With PBEsol ΔSCF on r2SCAN+rVV10 geometries, we obtain for a surface Cu atom (bonded to 8 Cu, and to Sn of the adsorbate; level with the adsorbate-free surface's top heavy atom; one of 2 alike) beside reacted Sn(NMe2)4 (split into C6H18N3Sn (on Cu) and C2H6N (on Cu)) on adsorbate-free Cu (100) facet (adsorbed at a surface density of 0.99 × 10¹⁴ per cm²) (remark: its lab check passed, but had no case like this; other products may be lower) a core-level Cu 2p3/2 binding energy (from the Fermi level, calibrated to one measured line) of 932.76 eV and a core-level Cu 2p3/2 binding-energy shift (relative to the substrate's own line) of -0.05 eV.